Simulation summary

| Compound | Symmetry | Theory | Volume [Å³/atom] |
|---|---|---|---|
| Ti2In | Cmcm | r2SCAN+SOC | 18.4 |
| In2Sb2Te3Se3 | Pm | BEEF-vdW | 32.0 |